Simulation summary

Calculations on Ni<sub>4</sub>MgSb (space group C2/m) with MACE-MPA-0 (machine-learned potential) (remark: doubtful) yield a wavenumber of the lowest-lying optical phonon at the Brillouin zone centre (negative if imaginary) of -60.32 1/cm. With HSE06 hybrid DFT, we obtain for NbIrCo (space group P6<sub>3</sub>/mmc) a wavenumber of the lowest-lying optical phonon at the Brillouin zone centre (negative if imaginary) of 123.8 1/cm. With WC, we obtain for ordered KNa<sub>0.5</sub>Li<sub>0.5</sub>S<sub>0.5</sub>Se<sub>0.5</sub> (space group Pmm2) a wavenumber of the lowest-lying optical phonon at the Brillouin zone centre (negative if imaginary) of 81.11 1/cm. Calculations on TaNbAsP (space group Pc) (+0.5% biaxial strain in the (010) plane) with SevenNet-l3i5 (machine-learned potential) yield a wavenumber of the lowest-lying optical phonon at the Brillouin zone centre (negative if imaginary) of 94.29 1/cm. With HSE06 hybrid DFT, we obtain for ε-Ti<sub>2</sub>N (space group P4<sub>2</sub>/mnm) (-1.5% uniaxial strain along [110]) a wavenumber of the lowest-lying optical phonon at the Brillouin zone centre (negative if imaginary) of 75.74 1/cm. With PET-OMat-S (machine-learned potential), we obtain for Y<sub>3</sub>Hg<sub>2</sub>Ga (space group P4/mmm) a wavenumber of the lowest-lying optical phonon at the Brillouin zone centre (negative if imaginary) of 48.63 1/cm. With PET-OMat-S (machine-learned potential), we obtain for ordered In<sub>0.75</sub>Ga<sub>0.25</sub>P<sub>0.25</sub>As<sub>0.75</sub> (space group P3m1) a wavenumber of the lowest-lying optical phonon at the Brillouin zone centre (negative if imaginary) of 36.41 1/cm. Calculations on Pt7Ni2 (space group P-31m) (at 2.5 GPa) with MEAM (force field) yield a wavenumber of the lowest-lying optical phonon at the Brillouin zone centre (negative if imaginary) of 76.52 1/cm. With PET-OMat-S (machine-learned potential), we obtain for InBi (space group P4/nmm) (+1.5% shear strain between [100] and [001]) a wavenumber of the lowest-lying optical phonon at the Brillouin zone centre (negative if imaginary) of 31.20 1/cm. Calculations on SrRu<sub>2</sub>O<sub>6</sub> (space group P-31m) with rev-vdW-DF2 yield a wavenumber of the lowest-lying optical phonon at the Brillouin zone centre (negative if imaginary) of 104.1 1/cm. Calculations on TiMo<sub>2</sub> (space group Cmcm) with r2SCAN meta-GGA yield a wavenumber of the lowest-lying optical phonon at the Brillouin zone centre (negative if imaginary) of 154.4 1/cm. With PET-OMat-S+D3(BJ) (machine-learned potential), we obtain for C<sub>2</sub>Cl<sub>4</sub>S<sub>2</sub> (space group P2<sub>1</sub>/c) a wavenumber of the lowest-lying optical phonon at the Brillouin zone centre (negative if imaginary) of 13.70 1/cm.